First-principles data

* the gas-phase ligand exchange Ti(N(CH3)2)3Cp + Zn(C2H5)2 → Ti(N(CH3)2)2(C2H5)Cp + Zn(N(CH3)2)(C2H5): transition-state theory with Eckart tunneling on PW6B95-D3(BJ)//ωB97X-D3(BJ) (remark: not checked against measurements; part of the path wasn't followed, so the barrier may be higher) log₁₀[k_∞(100 °C)/(cm³ molec⁻¹ s⁻¹)] -27.4, log₁₀[k_∞(200 °C)/(cm³ molec⁻¹ s⁻¹)] -25.3, log₁₀[k_∞(300 °C)/(cm³ molec⁻¹ s⁻¹)] -24.0, log₁₀[k_∞(400 °C)/(cm³ molec⁻¹ s⁻¹)] -22.9
* gas-phase reaction RhCp(CO)2 + HBr = RhBr(CO)2 + CpH: transition-state theory with Eckart tunneling on PBE0-D3(BJ)//ωB97X-D3(BJ) (remark: the same calculation in ωB97M-V missed its lab check on rates; a lower saddle may exist) log₁₀[k_∞(100 °C)/(cm³ molec⁻¹ s⁻¹)] -25.4, log₁₀[k_∞(200 °C)/(cm³ molec⁻¹ s⁻¹)] -23.0, log₁₀[k_∞(300 °C)/(cm³ molec⁻¹ s⁻¹)] -21.4, log₁₀[k_∞(400 °C)/(cm³ molec⁻¹ s⁻¹)] -20.2
* gas-phase abstraction Pt(MeCp)(CH3)3 + H → Pt(cyclo[C(CH2)CHCHCHCH])(CH3)3 + H2: transition-state theory with Eckart tunneling on ωB97M-V//ωB97X-D3(BJ) (remark: not checked against measurements) log₁₀[k_∞(400 °C)/(cm³ molec⁻¹ s⁻¹)] -12.5
* gas-phase oxidative addition NbCp(CO)3 + CH3OH → NbH(CH3O)Cp(CO)3: transition-state theory with Eckart tunneling on PW6B95-D3(BJ)//ωB97X-D3(BJ) (remark: the same calculation in ωB97M-V missed its lab check on rates; may be far slower at low pressure) log₁₀[k_∞(100 °C)/(cm³ molec⁻¹ s⁻¹)] -20.1, log₁₀[k_∞(200 °C)/(cm³ molec⁻¹ s⁻¹)] -19.0, log₁₀[k_∞(300 °C)/(cm³ molec⁻¹ s⁻¹)] -18.3, log₁₀[k_∞(400 °C)/(cm³ molec⁻¹ s⁻¹)] -17.7
* the gas-phase protolysis TaH3Cp2 + HBr → TaH2Cp2Br + H2: transition-state theory with Eckart tunneling on PW6B95-D3(BJ)//ωB97X-D3(BJ) (remark: the same calculation in ωB97M-V missed its lab check on rates) log₁₀[k_∞(100 °C)/(cm³ molec⁻¹ s⁻¹)] -18.5, log₁₀[k_∞(200 °C)/(cm³ molec⁻¹ s⁻¹)] -17.1, log₁₀[k_∞(300 °C)/(cm³ molec⁻¹ s⁻¹)] -16.3, log₁₀[k_∞(400 °C)/(cm³ molec⁻¹ s⁻¹)] -15.6
* the gas-phase ligand exchange NiCl2 + SiH2I2 → NiClI + SiH2ClI: transition-state theory with Eckart tunneling on PW6B95-D3(BJ)//ωB97X-D3(BJ) (remark: not checked against measurements) log₁₀[k_∞(100 °C)/(cm³ molec⁻¹ s⁻¹)] -13.4, log₁₀[k_∞(200 °C)/(cm³ molec⁻¹ s⁻¹)] -13.5, log₁₀[k_∞(300 °C)/(cm³ molec⁻¹ s⁻¹)] -13.6, log₁₀[k_∞(400 °C)/(cm³ molec⁻¹ s⁻¹)] -13.6
* gas-phase abstraction Ru(EtCp)(dmpd) + F → Ru(CH3C(CH2)CHC(CH2)CH2)(EtCp) + HF, dmpd: 2,4-dimethylpentadienyl: transition-state theory with Eckart tunneling on ωB97M-V//ωB97X-D3(BJ) (remark: not checked against measurements; in ωB97M-V at 300 °C it's limited by collisions, so only an upper bound; overstated, as the saddle lies below the reactants) log₁₀[k_∞(100 °C)/(cm³ molec⁻¹ s⁻¹)] -9.3, log₁₀[k_∞(200 °C)/(cm³ molec⁻¹ s⁻¹)] -9.2, log₁₀[k_∞(300 °C)/(cm³ molec⁻¹ s⁻¹)] -9.2, log₁₀[k_∞(400 °C)/(cm³ molec⁻¹ s⁻¹)] -9.2
* reaction MoOF4 + (CH3)2NNH2 → MoO(CH3N(CH3)NH)F3 + HF in the gas phase: transition-state theory with Eckart tunneling on CCSD(T)//ωB97X-D3(BJ) (remark: the same calculation in ωB97M-V missed its lab check on rates; overstated, as the saddle lies below the reactants; its basis overbinds saddles with such heavy atoms, so the barrier is probably too low) log₁₀[k_∞(100 °C)/(cm³ molec⁻¹ s⁻¹)] -10.3, log₁₀[k_∞(200 °C)/(cm³ molec⁻¹ s⁻¹)] -11.4, log₁₀[k_∞(300 °C)/(cm³ molec⁻¹ s⁻¹)] -12.0, log₁₀[k_∞(400 °C)/(cm³ molec⁻¹ s⁻¹)] -12.5
* the gas-phase abstraction WF6 + GeH3 → WF5 + GeH3F: transition-state theory with Eckart tunneling on r²SCAN-D4//ωB97X-D3(BJ) (remark: not checked against measurements; strong spin-orbit coupling is left out) log₁₀[k_∞(100 °C)/(cm³ molec⁻¹ s⁻¹)] -11.3, log₁₀[k_∞(200 °C)/(cm³ molec⁻¹ s⁻¹)] -11.4, log₁₀[k_∞(300 °C)/(cm³ molec⁻¹ s⁻¹)] -11.4, log₁₀[k_∞(400 °C)/(cm³ molec⁻¹ s⁻¹)] -11.4
* silylation channel of the gas-phase VCl4 + Si2Cl6 reaction leading to V(SiCl3)Cl3 + SiCl4: transition-state theory with Eckart tunneling on r²SCAN-D4//ωB97X-D3(BJ) (remark: not checked against measurements) log₁₀[k_∞(100 °C)/(cm³ molec⁻¹ s⁻¹)] -46.6, log₁₀[k_∞(200 °C)/(cm³ molec⁻¹ s⁻¹)] -39.9, log₁₀[k_∞(300 °C)/(cm³ molec⁻¹ s⁻¹)] -35.6, log₁₀[k_∞(400 °C)/(cm³ molec⁻¹ s⁻¹)] -32.5
* gas-phase reaction WCl5 + H2O2 → W(OOH)Cl4 + HCl: transition-state theory with Eckart tunneling on r²SCAN-D4//ωB97X-D3(BJ) (remark: the same calculation in ωB97M-V missed its lab check on rates; strong spin-orbit coupling is left out) log₁₀[k_∞(100 °C)/(cm³ molec⁻¹ s⁻¹)] -13.1, log₁₀[k_∞(200 °C)/(cm³ molec⁻¹ s⁻¹)] -13.3, log₁₀[k_∞(300 °C)/(cm³ molec⁻¹ s⁻¹)] -13.3, log₁₀[k_∞(400 °C)/(cm³ molec⁻¹ s⁻¹)] -13.4
* gas-phase abstraction by F from Rh(N,N'-dimethylacetamidinate)(CO)2, giving Rh(CH3NC(CH3)NCH2)(CO)2 + HF, Me-amd: N,N'-dimethylacetamidinate: transition-state theory with Eckart tunneling on PBE0-D3(BJ)//ωB97X-D3(BJ) (remark: not checked against measurements; in ωB97M-V at 300 °C it's limited by collisions, so only an upper bound; a lower saddle may exist; overstated, as the saddle lies below the reactants) log₁₀[k_∞(100 °C)/(cm³ molec⁻¹ s⁻¹)] -9.3, log₁₀[k_∞(200 °C)/(cm³ molec⁻¹ s⁻¹)] -9.2, log₁₀[k_∞(300 °C)/(cm³ molec⁻¹ s⁻¹)] -9.2, log₁₀[k_∞(400 °C)/(cm³ molec⁻¹ s⁻¹)] -9.2
* the gas-phase protolysis HfCl4 + PH3 → Hf(PH2)Cl3 + HCl: transition-state theory with Eckart tunneling on PBE0-D3(BJ)//ωB97X-D3(BJ) (remark: the same calculation in ωB97M-V missed its lab check on rates) log₁₀[k_∞(100 °C)/(cm³ molec⁻¹ s⁻¹)] -31.0, log₁₀[k_∞(200 °C)/(cm³ molec⁻¹ s⁻¹)] -27.1, log₁₀[k_∞(300 °C)/(cm³ molec⁻¹ s⁻¹)] -24.5, log₁₀[k_∞(400 °C)/(cm³ molec⁻¹ s⁻¹)] -22.6
* vapor-phase abstraction reaction of Al(C2H5)3 with hydrogen atoms producing Al(CH3CH)(C2H5)2 and H2: transition-state theory with Eckart tunneling on PBE0-D3(BJ)//ωB97X-D3(BJ) log₁₀[k_∞(100 °C)/(cm³ molec⁻¹ s⁻¹)] -10.9, log₁₀[k_∞(200 °C)/(cm³ molec⁻¹ s⁻¹)] -10.7, log₁₀[k_∞(300 °C)/(cm³ molec⁻¹ s⁻¹)] -10.6, log₁₀[k_∞(400 °C)/(cm³ molec⁻¹ s⁻¹)] -10.5
* gas-phase reaction In(CH3)2Cl + HCl → In(CH3)Cl2 + CH4: transition-state theory with Eckart tunneling on PW6B95-D3(BJ)//ωB97X-D3(BJ) (remark: the same calculation in ωB97M-V missed its lab check on rates) log₁₀[k_∞(100 °C)/(cm³ molec⁻¹ s⁻¹)] -18.1, log₁₀[k_∞(200 °C)/(cm³ molec⁻¹ s⁻¹)] -17.0, log₁₀[k_∞(300 °C)/(cm³ molec⁻¹ s⁻¹)] -16.3, log₁₀[k_∞(400 °C)/(cm³ molec⁻¹ s⁻¹)] -15.7
* the gas-phase oxidative addition NiCl2 + CH4 → NiH(CH3)Cl2: transition-state theory with Eckart tunneling on r²SCAN-D4//ωB97X-D3(BJ) (remark: the same calculation in ωB97M-V missed its lab check on rates; needs a change of spin, so may be far slower; may be far slower at low pressure; a path in another spin may be far faster) log10 of the high-pressure-limit rate constant (cm³ molecule⁻¹ s⁻¹) for the triplet pathway at 100 °C -40.3, log10 of the high-pressure-limit rate constant (cm³ molecule⁻¹ s⁻¹) for the triplet pathway at 200 °C -33.8, log10 of the high-pressure-limit rate constant (cm³ molecule⁻¹ s⁻¹) for the triplet pathway at 300 °C -29.6, log10 of the high-pressure-limit rate constant (cm³ molecule⁻¹ s⁻¹) for the triplet pathway at 400 °C -26.6
* gas-phase reaction SiHCl2F + HF → SiHClF2 + HCl: transition-state theory with Eckart tunneling on PW6B95-D3(BJ)//ωB97X-D3(BJ) (remark: the same calculation in ωB97M-V missed its lab check on rates) log₁₀[k_∞(100 °C)/(cm³ molec⁻¹ s⁻¹)] -27.6, log₁₀[k_∞(200 °C)/(cm³ molec⁻¹ s⁻¹)] -24.5, log₁₀[k_∞(300 °C)/(cm³ molec⁻¹ s⁻¹)] -22.5, log₁₀[k_∞(400 °C)/(cm³ molec⁻¹ s⁻¹)] -21.1